Calculated properties

## V$_2$HfTaN$_4$ [Pmm2]
HSE06 results
formation energy: -1.24 eV/atom

## AlCs$_2$Cl$_5$ [P4/mmm]
r2SCAN results
formation energy: -2.09 eV/atom

## Cd2Hg2ZnS5 [R3m]
LDA results
remark: doubtful: it includes the strain energy of another functional's geometry
formation energy: -0.51 eV/atom

## ordered TiSe$_{0.5}$S$_{0.5}$ [Imma]
HSE06 results
remark: doubtful: it relaxed to a cell whose proportions differ from the given one's by over 8%
formation energy: -1.32 eV/atom

## KAg2PSe4 [I-42m]
LDA results
remark: doubtful: it includes the strain energy of another functional's geometry
formation energy: -0.30 eV/atom

## Sr$_2$GeTe$_2$F$_2$ [P$\bar{4}$m2]
PET-MAD-S 1.6 (machine-learned potential) results
formation energy: -2.33 eV/atom

## InScTe$_2$ [R$\bar{3}$m]
LDA results
remark: doubtful: it includes the strain energy of another functional's geometry
formation energy: -0.82 eV/atom

## CuMoTiHf [F$\bar{4}$3m]
HSE06 results
formation energy: -0.02 eV/atom